Calculated properties

MgCaO2 [R-3m], +2% biaxial strain in the (11-20) plane, other dimensions held by PBE → directionally averaged hole effective mass (harmonic mean) 0.939 m₀, strain energy 8.661 meV atom⁻¹, average in-plane normal stress (+ tensile, − compressive) 5.491 GPa
LaTaO4 [Pmn21], on the lattice of LuTaO4 by PBE0@PBE → calculated E_gap 6.49 eV
monoclinic Al2AsSb [No. 8], ordering with Cm symmetry, 44% of pairs unlike by MACE-MPA-0 (machine-learned potential) → average volume per atom 26.4 A^3/atom
tetragonal Hf4ZrN5 [No. 139] by PBEsol → average volume per atom 11.5 A^3/atom
alumotantite (aluminum orthotantalate), (010) biaxial strain, ε = +1% by PET-MAD-S 1.6 (machine-learned potential) → strain energy 2.766 meV atom⁻¹, average in-plane normal stress (+ tensile, − compressive) 4.421 GPa
hexagonal WSbI [No. 187] by PBE (remark: doubtful: it includes the strain energy of another functional's geometry) → formation energy 0.58 eV per atom
rhombohedral MoNbCN [No. 160] by MS2 → near-Fermi-level density of states (DOS, window half-width ≈ 0.2 eV) 0.381 states/eV per atom, mean Fermi velocity ⟨v_F⟩ 5.296 10⁵ m/s
WC-type NbN [P-6m2], +1.5% biaxial strain in the (0001) plane by LAK → near-Fermi-level density of states (DOS, window half-width ≈ 0.2 eV) 0.074 states/eV per atom
CuAlTe2 [P3m1], -1% biaxial strain in the (0001) plane by PBE0 → calculated lowest direct bandgap 0.773 eV; vs expt.: unstrained CuAlTe2 (I-42d): band gap = 2.06 eV
Cd2SSe [P63mc] by LAK (remark: doubtful: it includes the strain energy of another functional's geometry) → formation energy -0.85 eV per atom
tetragonal SrCaHf2O6 [No. 123], at the lattice parameters of SrPbHf2O6 by PBE → lowest optical phonon frequency at Γ (imaginary shown as negative) -133.1 cm⁻¹
hexagonal Lu3Mn3Ga2Si [No. 174], ferromagnetically ordered by PW91 → net spin moment 0.83 μB per atom